Task: estimate the DFT (PBEsol) result for ferroelectric LiTaO3.
Answer: elastic stiffness constant C44 97.53 GPa, highest zone-center phonon frequency of the computed cell 906.0 cm-1, VRH Poisson's ratio 0.216, vL (polycrystal) 5.824 km s⁻¹, vt (polycrystal) 3.505 km s⁻¹ and elastic Debye temperature θD 526.5 K
Measurements on LiTaO3 (R3c) find a C44 of 96 GPa, a Poisson's ratio of 0.207 (trigonal, 298 K, Hill average of single-crystal elastic constants), a longitudinal speed of sound of 6.16 km/s, a transverse speed of sound of 3.514 km/s (trigonal, 298 K, Hill average of measured adiabatic single-crystal elastic constants) and a Debye temperature of 452 K (single crystal, diffraction).

Q: What does r2SCAN meta-GGA give for cubic IrCd2 (space group Fm-3m, #225)?
A: The elastic stiffness constant C44 is 25.10 GPa, the VRH Poisson's ratio is 0.389, the vL (polycrystal) is 3.559 km s⁻¹, the vt (polycrystal) is 1.516 km s⁻¹ and the elastic Debye temperature θD is 184.3 K.

Task: estimate the PET-OMat-S (machine-learned potential) result for trigonal In3Ga3P5As (space group P3m1, #156).
Answer: elastic stiffness constant C44 31.22 GPa, VRH Poisson's ratio 0.261, calculated Vickers hardness (empirical relation) 5.342 GPa, vL (polycrystal) 4.935 km s⁻¹, vt (polycrystal) 2.805 km s⁻¹ and elastic Debye temperature θD 321.4 K

Task: estimate the PET-OMAD-S (machine-learned potential) result for tetragonal ScZr2Al (space group I-4m2, #119).
Answer: elastic stiffness constant C44 48.05 GPa, VRH Poisson's ratio 0.272, vL (polycrystal) 5.236 km s⁻¹, vt (polycrystal) 2.929 km s⁻¹ and elastic Debye temperature θD 354.7 K

Task: estimate the DFT (PBEsol) result for cubic Ta2CrRu (space group Fm-3m, #225).
Answer: elastic stiffness constant C44 85.94 GPa, VRH Poisson's ratio 0.313, vL (polycrystal) 5.378 km s⁻¹, vt (polycrystal) 2.805 km s⁻¹ and elastic Debye temperature θD 379.7 K

Q: What does Stillinger-Weber (force field) give for HgCd4S2Te3 (space group R3m)?
A: The elastic stiffness constant C44 is 21.66 GPa, the VRH Poisson's ratio is 0.292, the vL (polycrystal) is 3.591 km s⁻¹, the vt (polycrystal) is 1.947 km s⁻¹ and the elastic Debye temperature θD is 208.1 K.

Q: What does rVV10 give for Mo3S3Se2Te (space group P3m1)?
A: The elastic stiffness constant C44 is 13.64 GPa and the VRH Poisson's ratio is 0.251.

Task: estimate the DFT (PBEsol) result for cubic RuPdGaAl (space group F-43m, #216).
Answer: elastic stiffness constant C44 102.8 GPa, direction-averaged Drude plasma frequency 4.938 eV, direction-averaged ρλ 13.78 10⁻¹⁶ Ω m², VRH Poisson's ratio 0.338, vL (polycrystal) 5.638 km s⁻¹ and vt (polycrystal) 2.792 km s⁻¹

Task: estimate the PET-OMat-S (machine-learned potential) result for tetragonal RuRhGa2 (space group P4/mmm, #123).
Answer: elastic stiffness constant C44 80.24 GPa, VRH Poisson's ratio 0.307, vL (polycrystal) 5.417 km s⁻¹, vt (polycrystal) 2.856 km s⁻¹ and elastic Debye temperature θD 395.4 K

Task: estimate the DFT (PBEsol) result for CsCl-type SrCd.
Answer: elastic stiffness constant C44 23.48 GPa, VRH Poisson's ratio 0.241, vL (polycrystal) 3.150 km s⁻¹, vt (polycrystal) 1.839 km s⁻¹ and elastic Debye temperature θD 192.5 K

Task: estimate the PET-OMAD-S (machine-learned potential) result for trigonal LiInO2 (space group P3m1, #156).
Answer: elastic stiffness constant C44 17.91 GPa, VRH Poisson's ratio 0.329, vL (polycrystal) 5.337 km s⁻¹, vt (polycrystal) 2.695 km s⁻¹ and elastic Debye temperature θD 395.5 K

Task: estimate the PET-OMat-S (machine-learned potential) result for LuRuIrGa2 (space group I-4m2).
Answer: elastic stiffness constant C44 5.76 GPa, VRH Poisson's ratio 0.418, vL (polycrystal) 3.763 km s⁻¹, vt (polycrystal) 1.409 km s⁻¹ and elastic Debye temperature θD 182.1 K

Task: estimate the DFT (PBEsol) result for Cd7Se5Te2 (space group R3m).
Answer: elastic stiffness constant C44 12.72 GPa, VRH Poisson's ratio 0.362, vL (polycrystal) 3.438 km s⁻¹, vt (polycrystal) 1.601 km s⁻¹ and elastic Debye temperature θD 173.1 K

Task: estimate the PET-MAD-S 1.6 (machine-learned potential) result for rhombohedral InBiTe2 (space group R3m, #160).
Answer: elastic stiffness constant C44 18.70 GPa, VRH Poisson's ratio 0.291, vL (polycrystal) 2.679 km s⁻¹, vt (polycrystal) 1.454 km s⁻¹ and elastic Debye temperature θD 147.9 K

Q: What does HSE06 hybrid DFT give for hexagonal Sc3Pb (space group P6_3/mmc, #194)?
A: The elastic stiffness constant C44 is 50.60 GPa, the VRH Poisson's ratio is 0.283, the vL (polycrystal) is 4.333 km s⁻¹, the vt (polycrystal) is 2.384 km s⁻¹ and the elastic Debye temperature θD is 275.6 K.

Task: estimate the DFT-LDA result for cubic LiZrIrSn (space group F-43m, #216).
Answer: elastic stiffness constant C44 112.8 GPa, VRH Poisson's ratio 0.285, vL (polycrystal) 5.177 km s⁻¹, vt (polycrystal) 2.837 km s⁻¹ and elastic Debye temperature θD 371.9 K